formula, space group, case, theory, remark, "initial-state Ge 2p BE shift vs. pristine bulk (one atom, 1.7 Å from defect center) [eV]", "initial-state Ge 2p BE shift vs. pristine bulk (one atom, 2.8 Å from defect center) [eV]", "initial-state Ge 2p BE shift vs. pristine bulk (one atom, 3.0 Å from defect center) [eV]", "initial-state Ge 2p BE shift vs. pristine bulk (one atom, 3.2 Å from defect center) [eV]", "initial-state Ge 2p BE shift vs. pristine bulk (one atom, 3.5 Å from defect center) [eV]", "initial-state Ge 2p BE shift vs. pristine bulk (one atom at 3.6 Å from the defect center, lower-valued of 2 distinct environments there) [eV]"
diamond-cubic Ge, "Fd-3m, cubic", "(O_i + Sb_Ge) complex, expt. lattice, Q = +1", DFT-r2SCAN, such values missed their lab check; one k-point can split like atoms by about 0.3 eV, 0.26, 0.47, 0.46, -0.02, 0.11, 0.17